DFT results

At the DFT-HSE06 level, W_i in wurtzite GaN (charge +1, spin 1/2, about Cs symmetry, nucleus: Ga with 4 N at 1.89 to 1.98 Å and 1 W at 2.57 Å, 2.57 Å from the atom with the most spin) (remark: the isotropic part lacks core polarization) shows a ⁶⁹Ga isotropic hyperfine coupling of -34.1 MHz and a ⁶⁹Ga anisotropic hyperfine parameter b (A∥ = a + 2b) of 2.78 MHz.